Crystal; Symmetry; Case; Functional; Remark; Result
amorphous oxide with a metal composition of In:Ga:Zn = 1:3:2; -; O atom (bonded to 1 In, 1 Ga and 1 Zn at 1.87 to 2.10 Å), defect-free quenched configuration #3; r2SCAN with semicore states; "such values missed their lab check; a learned potential made the glass"; ¹⁷O quadrupole coupling constant (C_Q) 4.45 MHz
gas-phase transition state leading from HF + SiH(OSiH3)3 to H2 + SiF(OSiH3)3; -; "singlet path; second reactant: a molecular model of a hydride; surface modeled: silica"; ωB97X-D3(BJ); -; "d(H–F) of the breaking bond 1.24 Å; MBO of the breaking H–F bond 0.30; d(Si–H) of the breaking bond 1.69 Å; MBO of the breaking Si–H bond 0.47; hydrogen–hydrogen separation in the developing bond 0.94 Å; MBO of the forming H–H bond 0.48"
a-GaZnO (Ga:Zn = 2:1); -; "O atom (bonded to 3 Ga; 1.63 Å from the defect) at interstitial H (charge -1; as a hydroxyl; nearest metals Ga at 2.4 Å, Zn at 2.4 Å, Ga at 2.7 Å, Ga at 2.9 Å and Ga at 2.9 Å)"; r2SCAN; "such values missed their lab check; a learned potential made the glass; metals trap two of the electrons, and in HSE06 such forms are almost never as stable as charge +1; includes a lasting rearrangement of the glass"; "¹⁷O quadrupole coupling constant (C_Q) -2.30 MHz; EFG tensor asymmetry 0.81"
bare Rh(111); -; "Cl atom (bonded to B, and to Rh of the surface; one of 3 alike) of intact adsorbed BCl3, coverage 1.01 per nm²"; RPBE ΔSCF on r2SCAN+rVV10 geometries; "its lab check passed, but had no case like this; at best metastable, as a reacted form is lower"; Fermi-referenced Cl 2p3/2 XPS binding energy calibrated to a single measured peak 199.07 eV
moly disilicide (MoSi2); I4/mmm; Sn diffusing by the vacancy mechanism, replacing silicon, with a silicon-site vacancy as its partner; PBEsol on r2SCAN geometries; "not checked against measurements; activation energies built on it missed their lab check"; "barrier to migration parallel to the (001) plane 0.85 eV; upper limit on the migration energy for diffusion in all three dimensions 1.70 eV; highest transition-state energy among the impurity hops, referenced to the ground-state impurity–vacancy complex 0.51 eV"
amorphous HfO2 with 6.7 OH per nm²; -; etch step *Hf + *OH + HI(g) → *Hf-I + H2O(g) (HI turning OH into H2O), 1.19 nm² cell; ωB97M-V//r2SCAN+rVV10; "not checked against measurements; one patch of a glass that a learned potential made"; "net reaction energy including product desorption, relative to the separated reactants -0.58 eV; best-site net reaction energy including product desorption, relative to the separated reactants -0.68 eV; energy of the adsorbed products relative to the separated reactants, before desorption -1.34 eV; E_des(product) 0.77 eV"
bare RuAl(110); -; "surface Al atom (bonded to 6 Ru and 3 Al, and to S of the adsorbate; 0.1 Å above the adsorbate-free surface's top heavy atom) beside intact adsorbed SOCl2, coverage 1.00 per nm²"; RPBE ΔSCF on r2SCAN+rVV10 geometries; "its lab check passed, but had no case like this; partly dissociated, with a bond stretched by over 18%; at best metastable, as a reacted form is lower"; ΔBE(Al 2p3/2) vs. the substrate peak 0.41 eV
diamond cubic Si; Fd-3m; interstitial Zr, charge +1, spin 3/2, about Td symmetry, nucleus: Si with 4 Si at 2.35 to 2.36 Å, 8.06 Å from the atom with the most spin, mean of 24 alike; HSE06; the isotropic part lacks core polarization; "A_iso(²⁹Si) -2.08 MHz; axial spin-dipolar term b of the ²⁹Si A-tensor (A∥ = a_iso + 2b) -0.07 MHz"
reaction Mo((CH3)3CNH)(NH2)* → Mo((CH3)3CN)(NH2)* + H* on Mo/N-terminated β-Mo2N(001); -; -; optB88-vdW//rev-vdW-DF2; "this method puts whole depositions too far uphill; the program warned about an electronic state"; surface reaction energy ΔE, each adsorbate in its own cell -0.40 eV
aqueous conversion of [Ce(C2O4)(OH)(H2O)4] (distorted capped trigonal prismatic, doublet, ligand bound by 2 carboxyl O) to [Ce(C2O4)(OH)(H2O)3] (octahedral, doublet, ligand bound by 2 carboxyl O); -; "balanced by liquid water; ligand, in any protonation state: oxalate"; LC-ωPBE-D3(BJ)/SMD//B3LYP-D4 with no outer waters; "not checked against measurements; a structure keeps a stray imaginary mode"; Gibbs energy change under standard-state conditions at 25 °C 6.5 kJ/mol
wolfram (W); Im-3m; hafnium on the tungsten sublattice at the γ_us configuration for (112) slip by 1/2[11-1]; r2SCAN; -; "QTAIM charge of Hf in the site adjacent to the fault plane 1.28 e; distance between hafnium and its closest atom, for Hf on the site nearest the fault plane 2.777 Å; Q_Bader(Hf), far from the fault 1.30 e; Hf nearest-neighbour distance far from the fault plane 2.786 Å; defect relaxation volume away from the fault, in the bulk-like region 3.6 Å3"
Ruddlesden-Popper-type Sr2HfO4; -; single-domain (001) film, 0% epitaxial strain, P42/ncm phase, parent Ruddlesden-Popper axes a ≤ b, T = 0 K, fixed strain; r2SCAN+rVV10 with PBEsol's Born charges and ε∞; not checked against measurements; "large-signal out-of-plane permittivity over ±1 MV/cm 14.2; electric-field-induced polarisation normal to the film plane at 1 MV/cm 1.17 μC/cm2; energy-storage density W at 1 MV/cm normal to the film 0.59 J/cm³"